Crystal & System & Method & Remark & Result \\
\hline
hydroxylated hexagonal La2O3(0001) surface at a coverage of 10.0 OH nm⁻² & Ti atom (in C6H18N3Ti; bonded to 3 N, and to 2 O of the surface) of the adsorbed product of the step O-H* + Ti(NMe2)4 → O-Ti(NMe2)3* + HNMe2, adsorbed at a surface density of 0.83 × 10¹⁴ per cm² & PBEsol ΔSCF on r2SCAN+rVV10 geometries & not checked against measurements; one of several forms of this termination; the surface is metastable, as it has a lower form; the product may have lower forms; a little less sure, as it converged slowly; less sure for a transition metal in a compound & core-level Ti 2p3/2 binding-energy shift (relative to Ti bonded to 4 N in gaseous Ti(NMe2)4) -0.92 eV \\
pristine TiN (100) facet & surface Ti atom (bonded to 5 N, and to Cl of the adsorbate; 0.1 Å below the adsorbate-free surface's top heavy atom; one of 2 alike) beside intact adsorbed AlMeCl2, adsorbed at a surface density of 0.86 × 10¹⁴ per cm² & r2SCAN ΔSCF on r2SCAN+rVV10 geometries & its lab check passed, but had no case like this & core-level Ti 2p3/2 binding-energy shift (relative to the substrate's own line) 0.07 eV; initial-state part of the Ti 2p3/2 shift (relative to the substrate's own line) 0.16 eV; final-state (screening) part of the Ti 2p3/2 shift (relative to the substrate's own line) -0.09 eV \\
hydroxylated hexagonal (wurtzite) ZnO(10-10) with terminal OH at 3.0, bridging OH at 3.0 and H2O at 3.0 per nm² & Ti atom (in Cl3Ti; bonded to 3 Cl, and to 2 O of the surface) of the adsorbed product of the step O-H* + TiCl4 → O-TiCl3* + HCl, adsorbed at a surface density of 0.75 × 10¹⁴ per cm² & HSE06 ΔSCF on r2SCAN+rVV10 geometries & not checked against measurements; the product may have lower forms; less sure, as electrons probably drifted into a level that the hole pulls down; less sure for a transition metal in a compound & core-level Ti 2p3/2 binding-energy shift (relative to Ti bonded to 4 Cl in gaseous TiCl4) -2.99 eV \\
bare anatase TiO2(101) & Ti atom (in C9H21O3Ti; bonded to 3 O, and to 2 O of the surface) of the adsorbed product of the step Ti(OiPr)4 → Ti(OiPr)3* + OiPr*, coverage 0.86 per nm² & r2SCAN ΔSCF on r2SCAN+rVV10 geometries & its lab check passed, but had no case like this; the product may have lower forms; less sure for a transition metal in a compound & core-level Ti 2p3/2 binding-energy shift (relative to the substrate's own line) -0.07 eV; initial-state part of the Ti 2p3/2 shift (relative to the substrate's own line) -0.24 eV; final-state (screening) part of the Ti 2p3/2 shift (relative to the substrate's own line) 0.17 eV \\
clean CoSi2(111) surface with Si–Co–Si trilayer termination & Ti atom (bonded to 4 O, and to Co of the surface) of intact adsorbed Ti(OMe)4, adsorbed at a surface density of 0.91 × 10¹⁴ per cm² & RPBE ΔSCF on r2SCAN+rVV10 geometries & not checked against measurements; less sure for a transition metal in a compound & core-level Ti 2p3/2 binding-energy shift (relative to Ti bonded to 4 O in gaseous Ti(OMe)4, after adding the adsorbate-free surface's work function) -1.54 eV \\
(2×2)-O_hcp/Ru(0001) at θ_O = 0.25 & Ti atom (bonded to 4 Br, and to O and 2 Ru of the surface) of intact adsorbed TiBr4, adsorbed at a surface density of 0.99 × 10¹⁴ per cm² & RPBE ΔSCF on r2SCAN+rVV10 geometries & not checked against measurements; partly dissociated, with a bond stretched by over 18%; at best metastable, as a reacted form is lower; a bond of the surface opens; less sure for a transition metal in a compound & core-level Ti 2p3/2 binding-energy shift (relative to Ti bonded to 4 Br in gaseous TiBr4, after adding the adsorbate-free surface's work function) -3.52 eV \\
clean C54-TiSi2(001) & surface Ti atom (bonded to 8 Si, and to C of the adsorbate; level with the adsorbate-free surface's top heavy atom) beside reacted SiMe3F (split into C3H9Si (on Si and Ti) and F (on Ti)), adsorbed at a surface density of 0.64 × 10¹⁴ per cm² & r2SCAN ΔSCF on r2SCAN+rVV10 geometries & its lab check passed, but had no case like this; the thin slab distorts; the surface is metastable, as it has a lower form; other products may be lower & core-level Ti 2p3/2 binding-energy shift (relative to the substrate's own line) 0.56 eV; initial-state part of the Ti 2p3/2 shift (relative to the substrate's own line) 0.97 eV; final-state (screening) part of the Ti 2p3/2 shift (relative to the substrate's own line) -0.41 eV \\
clean Si(100)-p(2×2) surface with asymmetric dimers & Ti atom (in C6H18N3Ti; bonded to 3 N, and to Si of the surface) of the adsorbed product of the step Ti(NMe2)4 → Ti(NMe2)3* + NMe2*, adsorbed at a surface density of 0.85 × 10¹⁴ per cm² & r2SCAN ΔSCF on r2SCAN+rVV10 geometries & not checked against measurements; the product may have lower forms; less sure, as electrons probably drifted into a level that the hole pulls down; less sure for a transition metal in a compound & core-level Ti 2p3/2 binding-energy shift (relative to Ti bonded to 4 N in gaseous Ti(NMe2)4) 0.13 eV; final-state (screening) part of the Ti 2p3/2 shift (relative to Ti bonded to 4 N in gaseous Ti(NMe2)4) -2.21 eV \\